Calculated properties

Within r²SCAN+rVV10, TbKS2 (space group R-3m, No. 166) is found to have a density of 4.25 g/cm³ and an energy above competing phases of -201 meV/atom. Within HSE06, ordered HfSe0.5S1.5 (space group P-3m1, No. 164) is found to have a calculated least direct gap of 1.58 eV. CrMgRb2F6 (space group Cmmm, No. 65) was studied in r²SCAN+U, where its density equals 4.20 g/cm³. RhTeI (space group C2/m, No. 12) was studied in r²SCAN+rVV10, where its formation energy equals -0.42 eV/atom. Be2CaB2O6 (space group Cm, No. 8) was studied in a learned potential, on a structure that the potential relaxed and DFT didn't, where its volume by a learned potential, on a structure that it relaxed and DFT didn't equals 8.24 Å³ per atom, its formation energy by a learned potential, on a structure that it relaxed and DFT didn't equals -2.947 eV per atom and its energy above rivals by a learned potential, on a structure that it relaxed and DFT didn't equals 151 meV per atom. Lu2NaHF6 (space group P3, No. 143) was studied in a learned potential, on a structure that the potential relaxed and DFT didn't, where its volume by a learned potential, on a structure that it relaxed and DFT didn't equals 11.72 Å³ per atom, its formation energy by a learned potential, on a structure that it relaxed and DFT didn't equals -3.624 eV per atom and its energy above rivals by a learned potential, on a structure that it relaxed and DFT didn't equals 31 meV per atom. Within r²SCAN+rVV10, Hg4Pd (space group Im-3m, No. 229) (NM calculation) is found to have a density of 12.48 g/cm³, a cohesive energy of 1.60 eV/atom and a states at Fermi level of 0.235 per eV per atom. FeMoGe3 (space group P-4c2, No. 116) was studied in r²SCAN, where its net magnetic moment equals 0.40 μB/atom. Cu2BiI5 (space group Cm, No. 8) was studied in r²SCAN+rVV10, where its density equals 5.84 g/cm³, its energy above competing phases equals 39 meV/atom and its cohesive energy equals 2.57 eV/atom. In3ZnZr5 (space group P63/mcm, No. 193) was studied in r²SCAN, where its density equals 7.39 g/cm³, its energy above competing phases equals -5 meV/atom, its cohesive energy equals 4.51 eV/atom and its states at Fermi level equals 0.88 per eV per atom. Mn2BaP2 (space group I4/mmm, No. 139) (transition: Néel) was studied in r²SCAN fit to orders, mean field, where its mean-field Néel temperature by the fit to orders equals 1557 K. HgCuSc2 (space group Fm-3m, No. 225) was studied in r²SCAN, quasi-harmonic to first order, where its mean linear thermal expansion at 300 K by r2SCAN equals 13.6 10⁻⁶/K, its mean linear thermal expansion from 300 to 1000 K by r2SCAN equals 14.0 10⁻⁶/K and its mean Grüneisen parameter at 300 K by r2SCAN equals 1.76.